With r2SCAN+rVV10, we obtain for Fm-3m Pt(111) on P21/c La2SiO5(010), fit 2 (remark: this method failed a lab check: work of separation) an interface separation energy of 1.02 J/m².
With r2SCAN+rVV10 with HSE06 band edges, we obtain for Fm-3m K2PtCl6(100) on P-421m BaS3(001) a valence band offset E_v(film) − E_v(substrate) of -0.807 eV and a conduction band offset E_c(film) − E_c(substrate) of -0.334 eV.
With r2SCAN+rVV10 with HSE06 band edges, we obtain for Pnma SrY2O4(001) on P42/mnm SnO2(110) a valence band offset E_v(film) − E_v(substrate) of 1.55 eV and a conduction band offset E_c(film) − E_c(substrate) of 4.00 eV.
Calculations on LaVO4(010) [P21/c] deposited on Ge(110) [Fd-3m] with r2SCAN+rVV10 with HSE06 band edges yield a valence band offset E_v(film) − E_v(substrate) of -4.63 eV and a conduction band offset E_c(film) − E_c(substrate) of -0.180 eV.
Calculations on R-3 ZnTiO3(0001) on R-3m Bi2Te3(0001) with r2SCAN+rVV10 yield an interface separation energy of 0.412 J/m², a shortest interatomic distance across the interface of 2.93 Å and a dipole potential step across the interface of 0.655 eV.
With r2SCAN+rVV10, we obtain for I-42m V3S(110) on I4/mcm Hf2Si(001) an interface separation energy of 3.46 J/m², a shortest interatomic distance across the interface of 2.54 Å and a contact potential difference of -0.609 eV.
Calculations on Y2O3(110) [Ia-3] on top of Na2Te(110) [Fm-3m] with r2SCAN+rVV10 yield an interface separation energy of 0.851 J/m², a shortest interatomic distance across the interface of 2.35 Å and a dipole potential step across the interface of -1.27 eV.
Calculations on single-layer GaTe contacted by Pb(111) with r2SCAN+rVV10 yield an unrelaxed work of separation W_sep of 0.329 J/m², a height of the monolayer above the substrate surface of 3.51 Å, a contact work function of 3.85 eV and a vacuum level (VL) shift due to the added sheet of 0.0955 eV.
Calculations on NaHoS2(10-14) [R-3m] deposited on ZnAl2O4(110) [Fd-3m], lattice match 2 with r2SCAN+rVV10 with HSE06 band edges (remark: 4f levels left out) yield a valence band offset E_v(film) − E_v(substrate) of 1.95 eV and a conduction band offset E_c(film) − E_c(substrate) of -0.982 eV.
Calculations on Pa(101) [I4/mmm] on top of TaN(100) [Fm-3m] with r2SCAN+rVV10 yield an interface separation energy of 3.64 J/m², a shortest interatomic distance across the interface of 2.31 Å and a contact potential difference of 0.387 eV.
Calculations on Pna21 ZnSiN2(120) on P63/mmc LiNbO2(0001) with r2SCAN+rVV10 with HSE06 band edges yield a valence band offset E_v(film) − E_v(substrate) of -3.44 eV and a conduction band offset E_c(film) − E_c(substrate) of -0.923 eV.
Calculations on Hf(0001) [P63/mmc] on top of LaMg(111) [Pm-3m] with r2SCAN+rVV10 yield an interface separation energy of 2.40 J/m², a shortest interatomic distance across the interface of 3.11 Å and a contact potential difference of 2.06 eV.